Computed values

formula & space group & case & theory & result & observed \\
\hline
NdPtSi & I41md & neutral Pt vacancy, Pt-rich & DFT-r2SCAN & formation enthalpy 3.01 eV & - \\
InLu$_{15}$O$_{16}$Se$_{8}$ & Cm & - & r2SCANh & theoretical E$_{g}$ 2.48 eV & - \\
AgO & P2$_{1}$/c & - & DFT-r2SCAN & ρ$_{calc}$ 7.60 g/cm³; formation energy with respect to competing phases -34 meV atom⁻¹; cohesive energy per atom 3.01 eV atom⁻¹ & density = 7.4 g/cm³ (pycnometer) \\
AlAgGeSe$_{4}$(001) surface & I$\bar{4}$ & - & the study of adsorption in HSE06+D4 (starting from r2SCAN+rVV10's structures) & energy of adsorption of oxygen from D4-corrected HSE06 1.40 eV; energy of adsorption of sulfur from D4-corrected HSE06 0.91 eV; E$_{ads}$(O) − E$_{ads}$(S) (HSE06+D4) 0.492 eV & - \\